r2SCAN+rVV10 predicts that Im-3m Ra(111) on top of Pmn21 Ag3PS4(010) (remark: this method failed a lab check: work of separation) has a work of separation of 1.98 J/m².